crystal & space group & system & theory & remark & result & measured \\
\hline
BaGaSi$_{5}$O$_{2}$N$_{7}$ & P1 & - & hybrid DFT (HSE06) & - & calculated minimum direct band gap 5.72 eV & - \\
Mn$_{2}$Sn$_{3}$O$_{8}$ & P6$_{3}$mc & - & DFT (r2SCAN) & not an altermagnet & transport spin polarization for the optimal current direction 0.00 %; maximal altermagnetic spin-splitting energy 0.00 eV; mean altermagnetic band splitting 0.000 eV & - \\
Cs$_{3}$IrO$_{4}$ & I4/mmm & - & DFT (r2SCAN) & - & atomic volume 22.9 A^3/atom & - \\
NaH$_{5}$P$_{2}$O$_{6}$ & Cc & - & diffusion Monte Carlo on cohesion (with LDA's fixed nodes, against r2SCAN) & - & cohesive energy correction ΔE$_{coh}$ from diffusion quantum Monte Carlo -0.01 eV/atom & - \\
suolunite (Ca$_{2}$Si$_{2}$O$_{5}$(OH)$_{2}$·H$_{2}$O) & Fdd2 & - & r2SCAN+rVV10 & - & magnetization M 0.00 μ_B/atom & - \\
niobium tin carbide MAX phase & P6$_{3}$/mmc & - & r2SCAN+DMFT at 600 K with a fixed double counting & - & magnetic-ion character at the poorer band edge in DMFT, set to 0 if gapless or if a wide band determines the gap 0.00 % & - \\
CuHg$_{2}$BS$_{4}$ & I$\bar{4}$ & - & DFT (r2SCAN) & - & atomic volume 19.2 A^3/atom & - \\
Fe$_{4}$Al$_{3}$Si & P4/mmm & - & r2SCAN+DMFT at 600 K with a fixed double counting & - & magnetic-ion character at the poorer band edge in DMFT, set to 0 if gapless or if a wide band determines the gap 0.00 %; mean persistent Fe moment (DMFT) 0.69 μB & - \\
Na$_{2}$CaI$_{4}$ & Cmmm & partner: Al(001) & r2SCAN+rVV10 & - & work of adhesion to Al(001) (r2SCAN+rVV10) 0.27 J m-2; ratio of work of adhesion to work of cohesion for the interface with Al(001) (DFT, r2SCAN+rVV10) 0.11; interfacial energy γ with the aluminum (001) surface calculated using r2SCAN+rVV10 1.18 J m-2 & - \\
Sc$_{2}$TiRh$_{5}$B$_{2}$ & P4/mbm & - & DFT (r2SCAN) & - & mass per unit volume 8.36 g/cc; signed distance to the hull of all other phases (positive above) -22 meV per atom; atomization energy per atom 6.17 eV/atom; density of states at the Fermi level 0.21 per eV per atom & - \\
LiZn2GaSe4 & I-42m & (102) surface & DFT (r2SCAN) & - & valence band maximum below the vacuum level 5.99 eV & - \\
GaAsSe & Pnma & - & r2SCAN+rVV10 & - & rigidity modulus 12 GPa; modulus of elasticity 31 GPa & - \\
α-PbO2-type calcium chloride & - & - & diffusion Monte Carlo on cohesion (with LDA's fixed nodes) & - & E$_{coh}$ (DMC) 4.25 eV/atom & CaCl2 (Pnnm): cohesive energy 4.23 eV per atom \\
Zr2NiAl3 & R-3m & (21-31) surface, no spin & DFT-PBEsol & - & surface formation energy 2.10 J m-2 & - \\
CaBiVO$_{5}$ & Pbca & - & r2SCAN+U & - & heat of formation -2.49 eV/atom & - \\
MnTi$_{2}$S$_{6}$ & P$\bar{3}$m1 & - & hybrid DFT (HSE06) & - & atomic volume 21.9 A^3/atom & - \\